DFT results

Ta4InC2P in P-6m2 by HSE06 → incompressibility 213 GPa
In-Au-Ag compound In2Au2Ag in P-3m1 by PBEsol → incompressibility 93 GPa
Li2YO6I in R-3 by PBEsol → incompressibility 111 GPa
Ba-Mg-La compound BaMg4La in F-43m by PBEsol → incompressibility 30 GPa